[r2SCAN] amorphous indium gallium zinc oxide with an atomic ratio of In:Ga:Zn = 10:1:1, Zn atom (bonded to 4 O; 1.94 Å from the defect) at an O vacancy (charge +2; the missing O was bonded to 2 In, 1 Ga and 1 Zn; nearest metals Zn at 1.9 Å, In at 2.3 Å, In at 2.5 Å, Ga at 2.5 Å and Ga at 3.6 Å) (remark: not checked against measurements; a learned potential made the glass; without the cell's charged background, about 0.2 eV higher per unit of positive charge; with the core hole its sign may differ): initial-state Zn 1s binding-energy shift (relative to its element's mean in the defect-free film) = 0.67 eV, initial-state Zn 1s binding-energy shift (relative to the same atom without the defect) = 0.64 eV
[r2SCAN] InGaZnO4 in the amorphous phase, Zn atom (with a share of the trapped electrons; neighbours O at 1.94, 2.00 and 2.20 Å; nearest metal In at 2.67 Å; 1.86 Å from the defect) at an O vacancy (charge 0; the missing O was bonded to 2 In, 1 Ga and 1 Zn; nearest metals In at 1.8 Å, Zn at 1.9 Å, Ga at 2.2 Å, In at 2.7 Å and Zn at 3.2 Å) (remark: not checked against measurements; a learned potential made the glass; with the core hole its sign may differ): initial-state Zn 1s binding-energy shift (relative to its element's mean in the defect-free film) = 0.76 eV, initial-state Zn 1s binding-energy shift (relative to the same atom without the defect) = 0.66 eV